formula & symmetry & case & experimental value & method & result \\
\hline
cobalt aluminum silicide (Co2Al2Si) & P-3m1, trigonal & - & - & r2SCAN & formation energy -0.47 eV per atom \\
copper zinc iodide (Cu2ZnI4) & I-42m, tetragonal & +1% uniaxial strain along [100] & - & PET-MAD-S 1.6 (machine-learned potential) & volume 31.1 Å³ per atom \\
wolframite-type O4ScTa & - & +0.75% biaxial strain in the (010) plane & - & HSE06 & longest distance from Sc to its first shell of neighbours 2.169 Å; strain normal to the (010) plane -0.712 % \\
body-centered cubic V & - & - & electron–phonon coupling constant = 0.6 (bcc) & PBEsol & electron-phonon coupling constant λ 1.581; electrons' mean free path at 300 K 1.595 nm \\